At the PBEsol level, a zinc dopant on a silicon site (Zn_Si) in SiN2 (space group Pa-3, no. 205) (1 in every 16 substituted) (remark: doubtful) shows a substitution energy E_sub of 5.6 eV.
According to EAM (force field), TiTaW2 (space group F-43m) has a modulus of rigidity (Hill average) of 93.62 GPa, an E_VRH of 243.7 GPa, a single-crystal elastic constant C11 of 294.0 GPa, a single-crystal elastic constant C12 of 159.7 GPa, a single-crystal elastic constant C44 of 117.0 GPa and a Poisson's ratio νH in the Hill approximation of 0.301.
According to SOGGA, MgCuZn2Se4 (space group I-42m) (remark: doubtful: it includes the strain energy of another functional's geometry) has an E_form of -0.5 eV per atom.
At the PBEsol+DMFT level, In substituting for Ge in Zr3RuAl3Ge2 (space group P31m) (1 in 6) shows a largest persistent d-electron local moment in the paramagnet of 0.000 μB and a largest instantaneous d-shell magnetic moment of 1.427 μB.
At the r2SCAN level, Zr substituting for Y in YScIr (space group P31m) (1 in 9) shows a density of electronic states g(E) within roughly 0.4 eV on either side of the Fermi level of 0.950 states/eV per atom.
According to r2SCAN, ZrSn2SSe5 (space group Cm, no. 8) (remark: doubtful: it includes the strain energy of another functional's geometry) has an E_form of -0.8 eV per atom.
According to mBEEF, a neutral tantalum-site vacancy (V_Ta) in TaTi5C4Si2 (space group P-3m1, no. 164) (relative to the pure elements, supercell of 48 atoms) (remark: doubtful: it includes the strain energy of another functional's geometry) has a formation enthalpy of 5.5 eV.
At the BEEF-vdW level, the (001) surface plane of Zr2RhNi6 (space group C2/m, no. 12) (film thickness 6.0 Å) shows a vacuum work function of 5.0 eV.